First-principles data

compound; space group; functional; rigidity modulus [GPa]; Young's modulus of elasticity [GPa]
K2NiF4-type Sr2TiO4; -; r2SCAN; 82; 207
LaMgCu2; P63/mmc, #194; r2SCAN; 24; 62
Nb4N5; I4/m; r2SCAN; 171; 429
Fe2Co2Ge; R-3m, #166; r2SCAN; 89; 229